Simulation summary

Crystal  Case  Method  Remark  Result
a-InGaZnO$_{4}$ with an OH site density of 6.9 sites/nm²  reaction SiMe3(NMe2) → SiMe3* + NMe2* (SiMe3(NMe2) = (dimethylamino)trimethylsilane), 1.16 nm² surface unit cell  r2SCAN+rVV10  this method missed its lab check on barriers; a lower path may exist; one patch of a glass that a learned potential made; the slab has a lower form  barrier height measured from the adsorbed state 0.78 eV; apparent activation energy relative to the separated reactants -0.24 eV
Ge-doped monoclinic Hf$_{0.5}$Zr$_{0.5}$O$_{2}$ (P21/c) with 6.25% of cation sites substituted  ε$_{xx}$ = ε$_{yy}$ = +2% referred to the polar phase's (111) plane, this phase's own lowest-energy orientation, one SQS realization, Hf$_{15}$Zr$_{15}$Ge$_{2}$O$_{64}$  DFT (PBEsol)  not checked against measurements  min(a$_{pc}$, b$_{pc}$, c$_{pc}$) 4.940 Å; intermediate pseudocubic lattice parameter 5.133 Å; longest cell edge in the pseudocubic setting 5.284 Å